Calculated properties

crystal & system & functional & remark & segregation energy from its most stable site in bulk Ru (negative if bound) [eV] \\
\hline
C interstitial solute at the 70° (10 $\bar{6}$ $\bar{4}$ 1)/(8 $\bar{6}$ $\bar{2}$ $\bar{9}$) asymmetric GB in hcp-Ru & site ranked 1 of 94 from the most stable by a learned potential, 0.99 solute atoms per nm² & r2SCAN & not checked against measurements & -1.53 \\